Computed values

Q: What does r2SCAN+rVV10 give for potassium lanthanum double tungstate (C2/m)?
A: The mean atomic volume is 14.2 Å3/atom.